Calculations on nitrogen on the aluminum site (N_Al) in w-aluminum nitride (spin magnetic moments of 0 and 1 μB in charge states 0 and -1, respectively, metastable in charge state 0) with HISS (remark: a lower electronic state was found; such values missed their lab check) yield a vertical photoluminescence energy for electron capture at charge 0 of 2.52 eV, a vertical electron photoionization energy of the defect in charge state -1 of 5.17 eV, a classical (Franck-Condon) emission energy for radiative hole capture at charge -1 of 1.44 eV and a vertical photoionization energy for hole emission from charge state 0 of 4.10 eV.